Simulation summary

Within r²SCAN+SOC, the (001) surface of Hf2ZrMoPb2 (space group Immm) (15.1 Å film) (remark: doubtful: it includes the strain energy of another functional's geometry) is found to have a surface energy of 0.60 J m-2.

Within GGA-PBE, the (100) surface of tetragonal Sr2HfRuO6 (space group I4/m, #87) (5.7 Å film) is found to have a surface energy of 1.08 J m-2.

Within PET-OMAD-S (machine-learned potential), B11 ZrAg(001) (film thickness 19.6 Å) is found to have a surface energy of 2.31 J m-2.

TiSi2-type TiGe$_{2}$(001) (film thickness 8.8 Å) was studied in MACE-MPA-0 (machine-learned potential), where its surface energy equals 1.41 J m-2.

The (110) facet of sphalerite (ZnS) (film thickness 5.8 Å) was studied in revPBE+D3 (remark: doubtful: it includes the strain energy of another functional's geometry), where its surface energy equals 0.75 J m-2.

Within r²SCAN, the (10-10) surface of PdNiSi (space group P-62m) (10.6 Å film) (remark: doubtful: it includes the strain energy of another functional's geometry) is found to have a surface energy of 1.88 J m-2.

Within GGA-PBE, the (100) surface of monoclinic CoGe (space group C2/m) (17.1 Å film) (remark: doubtful: it includes the strain energy of another functional's geometry) is found to have a surface energy of 1.63 J m-2.

Within optB88-vdW, Au$_{5}$CuSn$_{6}$(10$\bar{1}$0) (space group P$\bar{3}$m1) (film thickness 3.8 Å) (remark: doubtful: it includes the strain energy of another functional's geometry) is found to have a surface energy of 0.75 J m-2.

Within AM05, rock salt TiN(001) (film thickness 8.4 Å) (remark: doubtful: it includes the strain energy of another functional's geometry) is found to have a surface energy of 1.55 J m-2.

Within LDA, AlSb(110) (space group F$\bar{4}$3m) (film thickness 4.4 Å) is found to have a surface energy of 0.62 J m-2.

Within GGA-PBE, CV$_{2}$(10$\bar{1}$0) (space group P$\bar{3}$m1) (film thickness 5.0 Å) (remark: doubtful: it includes the strain energy of another functional's geometry) is found to have a surface energy of 3.42 J m-2.

The (010) surface of TaNbN2 (space group Pmc21) (17.2 Å film) was studied in rev-vdW-DF2 (remark: doubtful: it includes the strain energy of another functional's geometry), where its surface energy equals 1.27 J m-2.